First-principles data

formula	case	method	remark	result
amorphous phase of In-Ga-Zn-O with 2:3:1 cation stoichiometry	O atom (bonded to 1 In and 2 Ga; 3.06 Å from the defect) at an O vacancy (charge 0; the missing O was bonded to 2 Ga and 1 Zn; nearest metals Ga at 1.5 Å, Zn at 1.8 Å, In at 2.5 Å, Ga at 3.0 Å and Zn at 3.2 Å)	LAK on r²SCAN geometries	such values missed their lab check; a learned potential made the glass	¹⁷O quadrupole coupling constant (C_Q) 5.73 MHz
amorphous InGaZnO4 (cooled at 3 K/ps)	O atom (bonded to 1 In, 1 Ga and 1 Zn; 3.17 Å from the defect) at an O vacancy with one H 2.9 Å away (charge -1; as H on metal; the missing O was bonded to 3 In; the metals nearest to the vacant site are In at 1.9 Å, In at 1.9 Å, In at 2.0 Å, Zn at 2.9 Å and Ga at 3.5 Å)	r²SCAN	such values missed their lab check; a learned potential made the glass; metals trap two of the electrons, and in HSE06 such forms are almost never as stable as charge +1; includes a lasting rearrangement of the glass	¹⁷O quadrupole coupling constant (C_Q) 4.06 MHz; η (EFG) 0.35
a-InGaO (In:Ga = 1:2)	O atom (bonded to 1 In and 2 Ga; 2.86 Å from the defect) at an O vacancy holding one H (charge +1; as H on metal; the missing O was bonded to 1 In and 2 Ga; nearest metals Ga at 1.9 Å, In at 2.2 Å, Ga at 2.3 Å, Ga at 3.1 Å and Ga at 3.7 Å)	r²SCAN	such values missed their lab check; a learned potential made the glass	¹⁷O quadrupole coupling constant (C_Q) 4.79 MHz; η (EFG) 0.26
amorphous In-Zn oxide (In:Zn = 1:5)	O atom (bonded to 4 Zn at 1.95 to 2.09 Å), defect-free, quenched sample 4	r²SCAN	such values missed their lab check; a learned potential made the glass	¹⁷O quadrupole coupling constant (C_Q) -3.48 MHz; η (EFG) 0.58
a-GaZnO (Ga:Zn = 1:1)	O atom (bonded to 2 Ga and 1 Zn at 1.86 to 2.01 Å), sample 3, generated by quenching, no defect introduced	r²SCAN	such values missed their lab check; a learned potential made the glass	¹⁷O quadrupole coupling constant (C_Q) -4.92 MHz; η (EFG) 0.56
amorphous Ga2O3	O atom (bonded to 4 Ga; to 3 Ga without the defect; 3.26 Å from the defect) at interstitial H (charge -1; as a hydroxyl; nearest metals Ga at 2.5 Å, Ga at 2.5 Å, Ga at 2.8 Å, Ga at 2.9 Å and Ga at 3.1 Å)	HSE06 on r²SCAN geometries	such values missed their lab check; a learned potential made the glass; metals trap two of the electrons	¹⁷O quadrupole coupling constant (C_Q) 4.08 MHz
amorphous phase of In-Ga-Zn-O with 1:4:1 cation stoichiometry	O atom (bonded to 1 In, 1 Ga and 1 Zn; 3.79 Å from the defect) at an O vacancy (charge +2; the missing O was bonded to 2 Ga and 1 Zn; nearest metals Ga at 1.9 Å, Zn at 2.1 Å, Ga at 2.6 Å, Ga at 3.4 Å and Ga at 3.4 Å)	r²SCAN	such values missed their lab check; a learned potential made the glass; includes a lasting rearrangement of the glass; the sign means little, as η is near 1	¹⁷O quadrupole coupling constant (C_Q) -5.27 MHz; η (EFG) 0.93
amorphous In-Ga-Zn oxide (In:Ga:Zn = 3:1:1)	O atom (of a hydroxyl; neighbours Zn at 1.91 Å (which has 5 O), In at 2.15 Å (6 O), In at 2.59 Å (6 O); H at 0.999 Å; 1.0 Å from the defect) at interstitial H (charge -1; as a hydroxyl; nearest metals Zn at 2.3 Å, In at 2.4 Å, In at 2.5 Å, In at 3.0 Å and In at 3.2 Å)	LAK on r²SCAN geometries	such values missed their lab check; a learned potential made the glass; it may ionize in a larger cell; metals trap two of the electrons, and in HSE06 such forms are almost never as stable as charge +1; the sign means little, as η is near 1	¹⁷O quadrupole coupling constant (C_Q) -4.45 MHz; η (EFG) 0.84
a-InGaO (In:Ga = 2:1)	O atom (bonded to 3 In and 1 Ga; 3.29 Å from the defect) at an O vacancy (charge +2; the missing O was bonded to 3 In and 1 Ga; nearest metals In at 2.4 Å, Ga at 2.5 Å, In at 2.5 Å, In at 2.6 Å and Ga at 3.3 Å)	r²SCAN	such values missed their lab check; a learned potential made the glass; includes a lasting rearrangement of the glass	¹⁷O quadrupole coupling constant (C_Q) 3.55 MHz; η (EFG) 0.31
amorphous In-Ga oxide (In:Ga = 1:5)	O atom (bonded to 3 Ga; 3.53 Å from the defect) at interstitial H (charge -1; as a hydroxyl; nearest metals Ga at 2.2 Å, Ga at 2.3 Å, Ga at 2.3 Å, Ga at 2.6 Å and Ga at 2.7 Å)	r²SCAN	such values missed their lab check; a learned potential made the glass; metals trap two of the electrons, and in HSE06 such forms are almost never as stable as charge +1; includes a lasting rearrangement of the glass	¹⁷O quadrupole coupling constant (C_Q) 4.86 MHz; η (EFG) 0.73
a-InZnO (In:Zn = 5:1)	O atom (of a hydroxyl; neighbours In at 2.18 Å (which has 4 O), In at 2.32 Å (6 O), In at 2.32 Å (6 O); H at 0.979 Å; 0.98 Å from the defect) at interstitial H (charge -1; as a hydroxyl; nearest metals In at 2.4 Å, In at 2.7 Å, In at 2.8 Å, In at 2.8 Å and Zn at 3.2 Å)	LAK on r²SCAN geometries	such values missed their lab check; a learned potential made the glass; it may ionize in a larger cell; metals trap two of the electrons, and in HSE06 such forms are almost never as stable as charge +1; includes a lasting rearrangement of the glass	¹⁷O quadrupole coupling constant (C_Q) -5.83 MHz; η (EFG) 0.27
amorphous phase of In-Ga-Zn-O with 3:2:1 cation stoichiometry	O atom (bonded to 2 In and 1 Ga; 2.93 Å from the defect) at interstitial H (charge -1; as a hydroxyl; nearest metals In at 2.4 Å, Zn at 2.4 Å, In at 2.5 Å, Ga at 2.6 Å and In at 3.1 Å)	HSE06 on r²SCAN geometries	such values missed their lab check; a learned potential made the glass; metals trap two of the electrons, and in HSE06 such forms are almost never as stable as charge +1	¹⁷O quadrupole coupling constant (C_Q) 5.16 MHz
amorphous Ga-Zn oxide (Ga:Zn = 1:5)	O atom (bonded to 1 Ga and 3 Zn at 1.82 to 2.10 Å), defect-free, quenched sample 5	HSE06 on r²SCAN geometries	such values missed their lab check; a learned potential made the glass	¹⁷O quadrupole coupling constant (C_Q) 3.80 MHz
amorphous In-Zn oxide (In:Zn = 2:1)	O atom (bonded to 2 In and 2 Zn at 1.99 to 2.26 Å), defect-free, quenched sample 3	HSE06 on r²SCAN geometries	such values missed their lab check; a learned potential made the glass	¹⁷O quadrupole coupling constant (C_Q) 1.52 MHz
amorphous phase of In-Ga-Zn-O with 5:1:6 cation stoichiometry	O atom (bonded to 3 In and 1 Zn at 2.05 to 2.24 Å), sample 6, generated by quenching, no defect introduced	r²SCAN	such values missed their lab check; a learned potential made the glass	¹⁷O quadrupole coupling constant (C_Q) 2.41 MHz; η (EFG) 0.88
a-GaZnO (Ga:Zn = 2:1)	O atom (bonded to 2 Ga and 2 Zn at 1.86 to 2.07 Å), sample 3, generated by quenching, no defect introduced	HSE06 on r²SCAN geometries	such values missed their lab check; a learned potential made the glass	¹⁷O quadrupole coupling constant (C_Q) -2.64 MHz
a-GaZnO (Ga:Zn = 5:1)	O atom (bonded to 2 Ga and 1 Zn at 1.79 to 1.97 Å), sample 8, generated by quenching, no defect introduced	r²SCAN	such values missed their lab check; a learned potential made the glass	¹⁷O quadrupole coupling constant (C_Q) 5.66 MHz; η (EFG) 0.06
amorphous In-Ga-Zn oxide (In:Ga:Zn = 3:1:2)	O atom (bonded to 2 In, 1 Ga and 1 Zn; 3.53 Å from the defect) at an O vacancy holding one H (charge -1; as H on metal; the missing O was bonded to 3 In and 1 Ga; nearest metals In at 2.0 Å, Ga at 2.1 Å, In at 2.2 Å, In at 2.2 Å and Zn at 3.3 Å)	LAK on r²SCAN geometries	such values missed their lab check; a learned potential made the glass; it may ionize in a larger cell; metals trap two of the electrons, and in HSE06 such forms are almost never as stable as charge +1	¹⁷O quadrupole coupling constant (C_Q) -1.17 MHz
amorphous phase of In-Ga-Zn-O with 2:1:3 cation stoichiometry	O atom (bonded to 2 In and 1 Zn; 3.69 Å from the defect) at interstitial H (charge -1; as a hydroxyl; nearest metals Ga at 2.3 Å, Zn at 2.6 Å, Ga at 2.6 Å, In at 2.8 Å and In at 2.8 Å)	HSE06 on r²SCAN geometries	such values missed their lab check; a learned potential made the glass; metals trap two of the electrons, and in HSE06 such forms are almost never as stable as charge +1; includes a lasting rearrangement of the glass	¹⁷O quadrupole coupling constant (C_Q) 4.55 MHz
amorphous In-Ga-Zn oxide (In:Ga:Zn = 2:1:2)	O atom (bonded to 3 Ga; to 1 In and 2 Ga without the defect; 3.75 Å from the defect) at interstitial H (charge -1; as a hydroxyl; nearest metals Ga at 2.3 Å, Zn at 2.4 Å, In at 2.9 Å, Zn at 3.1 Å and In at 3.3 Å)	r²SCAN	such values missed their lab check; a learned potential made the glass; the structure isn't a minimum in HSE06; metals trap two of the electrons, and in HSE06 such forms are almost never as stable as charge +1; includes a lasting rearrangement of the glass	¹⁷O quadrupole coupling constant (C_Q) 6.32 MHz; η (EFG) 0.36
amorphous In-Ga oxide (In:Ga = 1:1)	O atom (bonded to 4 In; 3.24 Å from the defect) at an O vacancy (charge +2; the missing O was bonded to 3 In; nearest metals In at 2.7 Å, In at 2.7 Å, Ga at 2.8 Å, In at 2.9 Å and In at 3.2 Å)	HSE06 on r²SCAN geometries	such values missed their lab check; a learned potential made the glass	¹⁷O quadrupole coupling constant (C_Q) -2.30 MHz
a-InZnO (In:Zn = 1:1)	O atom (bonded to 2 In and 2 Zn; 3.12 Å from the defect) at an O vacancy holding one H (charge -1; as H on metal; the missing O was bonded to 1 In and 2 Zn; nearest metals Zn at 1.7 Å, In at 1.9 Å, Zn at 2.0 Å, Zn at 3.1 Å and Zn at 3.4 Å)	r²SCAN	such values missed their lab check; a learned potential made the glass; it may ionize in a larger cell; metals trap two of the electrons, and in HSE06 such forms are almost never as stable as charge +1	¹⁷O quadrupole coupling constant (C_Q) 2.51 MHz; η (EFG) 0.51
amorphous In-Ga-Zn oxide (In:Ga:Zn = 1:3:6)	O atom (bonded to 2 In and 1 Ga at 1.81 to 2.14 Å), defect-free, quenched sample 8	HSE06 on r²SCAN geometries	such values missed their lab check; a learned potential made the glass	¹⁷O quadrupole coupling constant (C_Q) 4.09 MHz
a-InZnO (In:Zn = 1:2)	O atom (bonded to 1 In and 3 Zn; 2.98 Å from the defect) at an O vacancy holding one H (charge +1; as H on metal; the missing O was bonded to 1 In and 3 Zn; nearest metals Zn at 1.9 Å, Zn at 1.9 Å, In at 2.4 Å, Zn at 2.8 Å and In at 3.0 Å)	r²SCAN	such values missed their lab check; a learned potential made the glass; includes a lasting rearrangement of the glass	¹⁷O quadrupole coupling constant (C_Q) -2.05 MHz; η (EFG) 0.67